First-principles data

MgTe8 in C2, temperature: 300 by Boltzmann equation in r²SCAN+rVV10 -> direction-averaged lattice contribution to the thermal conductivity at 300 K from Boltzmann transport theory at the r2SCAN level 0.66 W/(m·K), smallest principal value of the lattice thermal conductivity tensor at 300 K from the Boltzmann transport equation with r²SCAN 0.35 W/(m·K), max-to-min anisotropy ratio of the phonon thermal conductivity at 300 K from r²SCAN BTE calculations 3.24, average phonon linewidth-to-frequency ratio at 300 K from the Boltzmann transport equation with r2SCAN 4.81 %, coherence fraction κC/(κP + κC) at 300 K from r2SCAN BTE calculations 16.03 %
Al3Fe2KTe2 in P2/c by r²SCAN -> crystal density 4.57 g/cc, formation energy ΔEcp relative to the most competing phases 243 meV per atom, cohesive energy per atom 3.55 eV per atom, D(EF) 0.18 per eV per atom
ordered CaSnTe1.5Se0.5 in P2_1/m by r²SCAN+rVV10 -> calculated band gap Eg 0.59 eV
NbSi2P4 in R3m by r²SCAN+D4 -> modulus of elasticity in shear 37 GPa, tensile modulus 89 GPa